formula; space group; case; method; remark; lowest stable charge state q [e]
diamond cubic elemental silicon; -; Na(Si); DD-RSH-CAM; a charge may not be stable; -2
hexagonal gallium(III) nitride; -; As(N); DD-RSH-CAM; -; 0.00
Si2ON2; Cmc21; interstitial Ti; DD-RSH-CAM; "a lower state may be missing; the carriers may be the host's own; a charge may not be stable; a further charge may be stable; this method missed its lab check"; -3
trigonal yttrium oxide fluoride; -; Hf(Y); DD-RSH-CAM; "the carriers may be the host's own; a charge may not be stable; this method missed its lab check"; -1